First-principles data

## Li₂AgSn in No. 216
DFT-PBEsol results
formation energy: -0.41 eV/atom

## TiTaGe₂Si₂ in No. 5
DFT-r2SCAN results
remark: doubtful: it includes the strain energy of another functional's geometry
formation energy: -0.36 eV/atom

## SbGaAs₂ in No. 8
MACE-MPA-0 (machine-learned potential) results
formation energy: -0.10 eV/atom

## CaGeF₄ in No. 129
PBE+D3(BJ) results
formation energy: -2.99 eV/atom

## PbMn₄SeTe₄ in No. 160
MACE-MPA-0 (machine-learned potential) results
formation energy: -0.20 eV/atom

## ReTcB₄ in No. 12
DFT-PBEsol results
formation energy: -0.47 eV/atom

## TiMoN₂ in No. 187
PET-OMat-S (machine-learned potential) results
formation energy: -1.09 eV/atom

## CoVSi₂ in No. 47
PET-OMat-S (machine-learned potential) results
formation energy: -0.34 eV/atom

## inverse spinel dicadmium stannate in No. 74
DFT-PBEsol results
remark: doubtful: it includes the strain energy of another functional's geometry
formation energy: -1.39 eV/atom

## In₂GaAs₃ in No. 44
MS2 results
remark: doubtful: it includes the strain energy of another functional's geometry
formation energy: -0.26 eV/atom

## GdCr₆Ga₆ in No. 71
PBE+U results
formation energy: -0.10 eV/atom

## In₂GaAl₃N₆ in No. 8
MACE-MPA-0 (machine-learned potential) results
formation energy: -0.76 eV/atom

## ScBN2 in Pmmn
rev-vdW-DF2 results
formation energy: -0.99 eV/atom

## ZnCdAl₄O₈ in No. 216
DFT-r2SCAN results
formation energy: -2.83 eV/atom

## InGaAs₂ in No. 8, Cm-type order, 56% pairs of dissimilar atoms
PET-OMat-S+D3(BJ) (machine-learned potential) results
formation energy: -0.21 eV/atom

## Cd3HgTe4 in R3m
MACE-MPA-0 (machine-learned potential) results
formation energy: -0.42 eV/atom

## Er2Fe6Co6P7 in P-6
DFT-PBE results
formation energy: -0.81 eV/atom

## Na4LiF5 in I4/mmm
PET-MAD-S 1.6 (machine-learned potential) results
formation energy: -2.98 eV/atom

## GaAl in No. 8
SevenNet-0 (machine-learned potential) results
formation energy: 0.03 eV/atom

## MgZn₅S₆ in No. 156
DFT-PBE results
remark: doubtful: it includes the strain energy of another functional's geometry
formation energy: -0.92 eV/atom

## cadmium tetraphosphide in No. 92
DFT-r2SCAN results
formation energy: -0.13 eV/atom

## AsSbSeTe₂ in No. 44
DFT-PBE results
remark: doubtful: it includes the strain energy of another functional's geometry
formation energy: 0.07 eV/atom

## MoSnSe₄ in No. 10
rev-vdW-DF2 results
formation energy: -0.33 eV/atom

## Nb2Ru3Co3 in P-4m2
RPBE results
remark: doubtful: it includes the strain energy of another functional's geometry
formation energy: -0.09 eV/atom

## Tl₂Ga₂SbBi₃ in No. 6
DFT-PBE results
remark: doubtful: it includes the strain energy of another functional's geometry
formation energy: 0.08 eV/atom

## CoPdGe2 in P21
DFT-PBEsol results
formation energy: -0.27 eV/atom

## h-BN in P63/mmc, started as P63/mmc
DFT (LDA) results
remark: doubtful: it includes the strain energy of another functional's geometry
formation energy: -1.54 eV/atom
expt.: formation enthalpy = -254.4 kJ/mol, or -1.318 eV/atom (hexagonal, 298 K)

## Zr5SiN8 in I-4
PET-MAD-S 1.6 (machine-learned potential) results
formation energy: -1.56 eV/atom

## CdHgS₂ in No. 160
DFT (LDA) results
formation energy: -0.47 eV/atom

## stannite-type CZGeS
DFT-PBEsol results
formation energy: -0.49 eV/atom

## Hf₄CN in No. 13
SevenNet-0 (machine-learned potential) results
formation energy: -0.99 eV/atom

## Sr2MgReS6 in I4/m
MACE-MPA-0 (machine-learned potential) results
remark: doubtful: it relaxed to a cell whose proportions differ from the given one's by over 8%
formation energy: -1.06 eV/atom